Calculated properties

LAK on r2SCAN geometries gives a Ga atom (bonded to 4 O; 2.30 Å from the defect) at interstitial H (charge -1; as a hydroxyl; nearest metals Ga at 2.3 Å, Zn at 2.5 Å, Ga at 2.7 Å, Ga at 2.8 Å and Zn at 3.0 Å) in low-density a-InGaZnO₄ (ρ = 4.75 g/cm³) (remark: such values missed their lab check; a learned potential made the glass; it may ionize in a larger cell; metals trap two of the electrons, and in HSE06 such forms are almost never as stable as charge +1; includes a lasting rearrangement of the glass) a ⁷¹Ga quadrupolar coupling constant C_Q of -14.0 MHz.